Calculated properties

amorphous GeS2, reaction S-S + HCl → S-Cl + H-S of one molecule with one S-S bond, at one 2.06 Å bond picked as typical, with the attacked S bonded to 1 S and 1 Ge, and the leaving S to 1 S and 1 Ge at an angle of 95° to the bond
functional: PBE0-D3(BJ) on r2SCAN+rVV10 geometries
remark: a learned potential made the glass; the highest of 2 saddles
theoretical zone-center band gap of the transition-state supercell: 3.11 eV

Zn₄SeS₃ in P-43m, tellurium dopant on a selenium site, alloy with ordered site occupancies
functional: r²SCAN
QTAIM charge of the Te atom with the defect in the 0 charge state: -0.61 e